Simulation summary

1. reaction Ru(acac)3* + O* → Ru(acac)2* + CH3C(O)2CHC(CH3)O* on Ru(10-15), acac: acetylacetonate: r2SCAN+rVV10//rev-vdW-DF2 (remark: this method puts whole depositions too far uphill) surface reaction energy ΔE, each adsorbate in its own cell -0.84 eV